* clean β-Si<sub>3</sub>N<sub>4</sub>(0001) slab, C atom (bonded to 3 H and C; C-C 1.51 Å) of intact adsorbed GaEt3, areal coverage of 0.67 per square nanometer: r2SCAN+rVV10 (remark: the surface is metastable, as it has a lower form; partly dissociated, with a bond stretched by over 18%; at best metastable, as a reacted form is lower) shortest bond length C-H 1.09 Å, longest bond length C-H 1.15 Å, height above the adsorbate-free surface's top heavy atom 1.8 Å